Al$_6$Cu$_2$CoIr (space group P3m1, No. 156), +2.25% [0001]/[1$\bar{1}$00] shear strain; LDA; calculated energy gap 0.0 eV